Computed values

- clean Si(001)-2×1 (4-dimer supercell), reaction Si2H6(g) → Si2H5* + H* (dissociative adsorption) at the two atoms of one dimer (bare Si and bare Si), 1.18 nm² cell: r2SCAN+rVV10 R(Si-Si) in the transition-state geometry, new bond 2.91 Å, transition-state interatomic distance of the H–Si bond made in the reaction 1.62 Å, TS bond length of the Si–H bond that is cleaved 1.69 Å, minimum possible magnitude of the imaginary frequency at the saddle point 139 cm^-1
- H-precovered Si0.5Ge0.5(001)-(2×1), reaction site excepted, under −2.0% epitaxial strain to match Si, reaction SiH2Cl2(g) → SiH2Cl* + Cl* (dissociative adsorption) at the two atoms of one dimer (bare Si and bare Si), 2.36 nm² cell: r2SCAN+rVV10 (remark: one random arrangement of the alloy) R(Si-Si) in the transition-state geometry, new bond 2.98 Å, transition-state interatomic distance of the Cl–Si bond made in the reaction 2.38 Å, TS bond length of the Si–Cl bond that is cleaved 2.18 Å, minimum possible magnitude of the imaginary frequency at the saddle point 62 cm^-1
- clean Si(001)-2x1, one Sn in the nearest non-bonded like site of the top layer, reaction SiH4(g) → SiH3* + H* (dissociative adsorption) at the two atoms of one dimer (bare Si and bare Si), 2.36 nm² cell: r2SCAN+rVV10 R(Si-Si) in the transition-state geometry, new bond 2.78 Å, transition-state interatomic distance of the H–Si bond made in the reaction 1.61 Å, TS bond length of the Si–H bond that is cleaved 1.71 Å, minimum possible magnitude of the imaginary frequency at the saddle point 174 cm^-1
- otherwise H-covered 4H-SiC(000-1) with bilayer steps, reaction SiHCl3(g) → SiHCl2* + Cl* (dissociative adsorption) at two neighbouring atoms of a step's edge (bare Si and bare Si), 2.62 nm² cell: r2SCAN+rVV10 (remark: its electronic state is in doubt) R(Si-Si) in the transition-state geometry, new bond 3.09 Å, transition-state interatomic distance of the Cl–Si bond made in the reaction 3.18 Å, TS bond length of the Si–Cl bond that is cleaved 2.06 Å, minimum possible magnitude of the imaginary frequency at the saddle point 330 cm^-1
- adsorbate-free Si0.75Ge0.25(001)-(2×1), reaction SiH2Cl2(g) → SiHCl2* + H* (dissociative adsorption) at the two atoms of one dimer (bare Si and bare Si), 2.41 nm² cell: r2SCAN+rVV10 (remark: one random arrangement of the alloy) R(Si-Si) in the transition-state geometry, new bond 2.87 Å, transition-state interatomic distance of the H–Si bond made in the reaction 1.67 Å, TS bond length of the Si–H bond that is cleaved 1.61 Å, minimum possible magnitude of the imaginary frequency at the saddle point 81 cm^-1
- clean Si(001)-2x1, one As in the nearest non-bonded like site of the top layer, reaction SiH2Cl2(g) → SiHCl2* + H* (dissociative adsorption) at the two atoms of one dimer (bare Si and bare Si), 2.36 nm² cell: r2SCAN+rVV10 R(Si-Si) in the transition-state geometry, new bond 2.89 Å, transition-state interatomic distance of the H–Si bond made in the reaction 1.66 Å, TS bond length of the Si–H bond that is cleaved 1.62 Å, minimum possible magnitude of the imaginary frequency at the saddle point 93 cm^-1
- clean Si(001)-(2×1) surface with one Sb substituted just below the reaction site, reaction Si2H6(g) → Si2H5* + H* (dissociative adsorption) at the two atoms of one dimer (bare Si and bare Si), 2.36 nm² cell: r2SCAN+rVV10 (remark: its electronic state is in doubt) R(Si-Si) in the transition-state geometry, new bond 2.77 Å, transition-state interatomic distance of the H–Si bond made in the reaction 1.58 Å, TS bond length of the Si–H bond that is cleaved 1.78 Å, minimum possible magnitude of the imaginary frequency at the saddle point 155 cm^-1